First-principles data

crystal  space group  case  method  remark  result
PbSeSnTe  P2_1/m  (100) in-plane biaxial strain of +1.2%  DFT (PBEsol)  doubtful  strain energy E_s 2.289 meV per atom
tantalum tungsten molybdenum nitride TaW2MoN4  P-3m1  -  DFT (r2SCAN)  -  D(E) averaged from about 0.2 eV below to about 0.2 eV above E_F 0.412 states/eV per atom
lead aluminum tantalum oxide Pb2AlTaO6  P4/mmm  -  DFT (PBEsol)  doubtful: it includes the strain energy of another functional's geometry  ΔE_f -2.4 eV atom⁻¹
ordered W0.5Mo0.5Te2  -  2D sheet  DFT (PBE)  -  hole effective mass (harmonic mean over directions) 0.534 m_e